Within RPBE on rescaled r2SCAN geometries, decohesion between adjacent (11-20) planes in molybdenum monocarbide (MoC) in P-6m2, #187 (WC structure, interlayer spacing of 1.46 Å at the cut, mixed Mo/C termination on both faces) (remark: not checked against measurements) is found to have a relaxed work of separation W_sep in the 1×1 surface cell (both surfaces combined) of 6.14 J/m2, a rigid W_sep (both faces together, unrelaxed) of 7.08 J/m2 and a peak cohesive stress in unrelaxed cleavage, approximated by the stress at r2SCAN's peak-stress opening of 55.5 GPa.
Within r2SCAN+rVV10 on r2SCAN geometries, decohesion between adjacent (111) planes in aluminium arsenide (AlAs) in F-43m, #216 (interlayer spacing 2.46 Å at the cut, Al termination on one face and As on the other) (remark: not checked against measurements; may depend on the slab's thickness) is found to have a relaxed work of separation W_sep in the 1×1 surface cell (both surfaces combined) of 3.27 J/m2 and a rigid W_sep (both faces together, unrelaxed) of 3.38 J/m2.
Decohesion between adjacent (001) planes in zirconium(IV) oxide (ZrO2) in P42/nmc, #137 (tetragonal polymorph, symmetric O termination, cut between layers 0.56 Å apart) was studied in r2SCAN+rVV10 on r2SCAN geometries (remark: not checked against measurements), where its relaxed work of separation W_sep in the 1×1 surface cell (both surfaces combined) equals 3.29 J/m2, its rigid W_sep (both faces together, unrelaxed) equals 3.60 J/m2 and its peak cohesive stress in unrelaxed cleavage, approximated by the stress at r2SCAN's peak-stress opening equals 26.2 GPa.
Decohesion between adjacent (11-20) planes in hafnium metal (Hf) in P63/mmc, #194 (cleaved between atomic layers spaced 1.60 Å apart) was studied in PBEsol on rescaled r2SCAN geometries (remark: not checked against measurements; may be of another magnetic state), where its relaxed work of separation W_sep in the 1×1 surface cell (both surfaces combined) equals 4.06 J/m2, its rigid W_sep (both faces together, unrelaxed) equals 4.35 J/m2 and its peak cohesive stress in unrelaxed cleavage, approximated by the stress at r2SCAN's peak-stress opening equals 20.0 GPa.